First-principles data

| Formula | System | Method | Remark | Result |
|---|---|---|---|---|
| amorphous Si3N4 surface with 4.3 NH2 nm⁻² and 4.3 NH nm⁻² | ethanethiol adsorbed, 1.16 nm² supercell | r2SCAN+rVV10 | not checked against measurements; one patch of a glass that a learned potential made; the slab has a lower form | molecular adsorption energy (negative if bound) -0.67 eV |
| Mo(110), with half a layer of O in threefold hollows (2×1) | C atom (in C3H9Si; bonded to 3 H and Si; one of 3 alike) of reacted SiMe3(OMe) (split into C3H9Si (on O) and CH3O (on Mo)), coverage 0.89 per nm² | RPBE ΔSCF on r2SCAN+rVV10 geometries | its lab check passed, but had no case like this; other products may be lower | C 1s core-electron binding energy (CEBE) from E_F on a scale anchored to one measured line 284.23 eV |
| amorphous mixed oxide of indium, gallium and zinc in the atomic proportions 1:3:2 | Zn atom (bonded to 5 O; to 4 O without the defect; 2.70 Å from the defect) at interstitial H (charge +1; as a hydroxyl; nearest metals Ga at 2.3 Å, Zn at 2.4 Å, Zn at 2.7 Å, Zn at 2.7 Å and Ga at 3.2 Å) | HSE06 on r2SCAN geometries | such values missed their lab check; a learned potential made the glass | ⁶⁷Zn NQCC (C_Q) 15.2 MHz |
| low quartz (SiO2) | S atom occupying an O lattice site, charge +1, spin 1/2, about C1 symmetry, nucleus: O with 2 Si at 1.58 to 1.63 Å, 3.01 Å from the atom with the most spin | HSE06 | - | ¹⁷O isotropic hyperfine coupling constant -2.40 MHz; ¹⁷O anisotropic HFCC A_aniso (A∥ = A_iso + 2A_aniso) -5.31 MHz; ¹⁷O NQCC -5.37 MHz; EFG asymmetry parameter η 0.32; N↑ − N↓ in the atom's Voronoi cell 0.029 electrons; l = 0 projected spin population in the atom's PAW sphere 0.001 electrons |
| gaseous ScCl3(NHMe2) | name: trichloro(dimethylamine)scandium | B2GP-PLYP-D3(BJ)//ωB97X-D3(BJ) | not checked against measurements | ionisation energy (vertical) 10.72 eV; adiabatic ionisation potential (AIP) for forming the cation as weakly bound fragments 9.59 eV; adiabatic electron affinity 0.40 eV; vertical photodetachment energy of the anion 1.22 eV |
| amorphous HfO2 with 6.7 OH per nm² | reaction [C11H19O2]* + HfCl4 → Cl* + [C11H19O2]HfCl3* at a full inhibitor layer of 2,2,6,6-tetramethyl-3,5-heptanedione (enol) (bound by Hthd + OH* → C11H19O2* + H2O; 1.7 per nm²), 1.19 nm² cell | ωB97M-V//r2SCAN+rVV10 | not checked against measurements; an unconfirmed saddle; one patch of a glass that a learned potential made | transition-state energy referenced to the reactants at infinite separation -0.60 eV; activation barrier relative to the adsorbed state -0.05 eV |
| otherwise hydrogen-saturated 2×1 silicon (001) surface | band of the wag of GeH2 bonded to two Si (mixed with the twist of GeH2 bonded to two Si; one mode per cell) at the reacting site before the step Cl* + H* → HCl(g) (with one atom from each of two neighbouring top atoms that aren't dimerised (SiH-Cl and GeH-H); each site atom also has an outer H), cell area 2.4 nm² | PBEsol | not checked against measurements | IR band intensity per simulation cell (electric field along the surface normal) 0.0 km/mol |
| Au(110) substrate with a pseudomorphic Al coating | - | RPBE | the same calculation in r2SCAN+rVV10 missed its lab check on wetting | differential formation energy per atom of monolayer 3 (reference: unstrained bulk metal) -0.18 eV; energy to add 2 monolayers together from the unstrained bulk metal, per cell with one atom in each -0.36 eV |
| corundum (Al2O3) | pair made of a C atom occupying an Al lattice site and a C atom occupying an Al lattice site, charge +2, Ci symmetry, atom: the other of the defect's two C, with 3 O as neighbours | r2SCAN | - | largest principal self-force constant with all other atoms frozen 74.2 eV/Å²; self-force constant along the middle principal axis with the rest of the lattice frozen 60.7 eV/Å²; self-force constant along the softest principal axis with the rest of the lattice frozen 23.7 eV/Å² |
| gas-phase reaction SiH2I2 + HF → SiHFI2 + H2 | - | ωB97M(2)//PBE0-D3(BJ) | not checked against measurements; the barrier from the reactants' complex may be much higher | H_TS − ΣH(separated reactants) at 298 K, one step 135.7 kJ mol⁻¹ |
| gas-phase EI fragmentation pathway WF3Cl + e⁻ → WF2Cl + F⁺ + 2e⁻ | - | ωB97M-V//ωB97X-D3(BJ) | not checked against measurements; a ground state's spin is unsure | thermochemical onset at 0 K 22.61 eV |
| amorphous AlN with one added Cu atom | charge state +1, averaged over cells | HSE06 on r2SCAN geometries | not checked against measurements; a learned potential made the glass; a lower path may be missing | effective migration barrier over 10 Å, measured from the lowest site 2.50 eV |
| dissociative electron attachment to gas-phase OsOF2 yielding F⁻ and OsOF | - | CCSD(T)//ωB97X-D3(BJ) | not checked against measurements; some of this molecule's thresholds have a large triples correction | thermochemical onset at 0 K 1.40 eV |
| the gas-phase dissociation InMe(NHtBu) → InMe + NHtBu | - | PBE0-D3(BJ)//ωB97X-D3(BJ) | not checked against measurements | D_0 1.35 eV |
| amorphous InGaZnO4 (cooled at 270 K/ps) | In atom (bonded to 6 O at 2.07 to 2.30 Å), defect-free, quenched sample 2 | r2SCAN with semicore states | such values missed their lab check, which had only other elements; a learned potential made the glass | ¹¹⁵In quadrupolar coupling constant C_Q -130 MHz |
| β-ZrF4(100) slab | reaction Zr* + 4 F* + SiCl4(g) → Zr vacancy + ZrF3Cl(g) + SiFCl3(g) at a top Zr atom (originally bonded to 6 F), 1.54 nm² surface cell | HSE06-D3(BJ)//r2SCAN+rVV10 | r2SCAN+rVV10 missed its lab check on which materials etch | overall reaction energy per atom removed 2.81 eV |
| non-crystalline RuO2 skin on Ru(0001) carrying 3.8 OH groups per nm² (native oxide of ruthenium, modelled) | reaction MoCl5 → MoCl4* + Cl*, 1.57 nm² supercell | rev-vdW-DF2//r2SCAN+rVV10 | r2SCAN+rVV10 missed its lab check on barriers; a lower path may exist; includes a change of the surface's moments; includes a rearrangement of the surface; its electronic state is in doubt; one patch of a glass that a learned potential made; other bonds change too | activation barrier relative to the adsorbed state 0.41 eV |
| *IrCl(CO) → *Ir(CO) + *Cl on the Al/Ir-terminated IrAl(110) facet | - | rev-vdW-DF2 | this method puts whole depositions too far uphill | energy change of the surface reaction, each species adsorbed on its own 0.37 eV |
| pair of neutral Sc and Sn atoms in vacuum | sign convention: + for a positive Sn end, state: lowest found | scalar-relativistic r2SCAN | - | dipole moment function μ(R) at R = 0.25 Å 0.52 D; dipole moment function μ(R) at R = 0.3 Å 2.23 D; dipole moment function μ(R) at R = 0.35 Å 1.60 D; dipole moment function μ(R) at R = 0.4 Å 1.85 D; dipole moment function μ(R) at R = 0.45 Å 1.80 D; dipole moment function μ(R) at R = 0.5 Å -3.77 D |
| dissociative electron attachment to gas-phase HfO yielding O⁻ and Hf | - | CCSD(T)//ωB97X-D3(BJ) | not checked against measurements; includes a large, rough spin-orbit shift; an atom's spin-orbit lowering may be too small | thermochemical onset at 0 K 7.05 eV |
| gaseous GaH2(OSiMe3) | name: dihydrido(trimethylsiloxo)gallium | ωB97M-V without VV10//ωB97X-D3(BJ) | not checked against measurements | mean static electronic polarisability 14.0 Å³ |
| *AlHCl2 → *AlCl2 + *H on the Al/Sc-terminated Al3Sc(111) facet | - | rev-vdW-DF2 | this method missed its lab check | activation energy from the adsorbed reactant 0.07 eV; apparent activation barrier, referenced to the gas-phase reactant -1.64 eV |
| SOCl2 on a (2×2)-O overlayer at hcp hollows on Ru(0001), θ_O = 1/4 ML | undissociated, 0.99 molecules/nm² | r2SCAN+rVV10 | not checked against measurements; at best metastable, as a reacted form is lower in r2SCAN+rVV10 | electronic adsorption energy ΔE_ads, exothermic negative -0.94 eV |
| Si–O bond cleavage in Si(OH)3-OSi(OH)3 (a cluster model of SiO2) by OH⁻ in aqueous solution | with 3 extra explicit water molecules and 1 M etchant, via an associative route | PBE0-D3(BJ)/SMD//B3LYP-D4 | this method missed its lab check; the change with temperature is unreliable | log₁₀(k_TST/s⁻¹) per bond (80 °C, [etchant] = 1 M) 5.1 |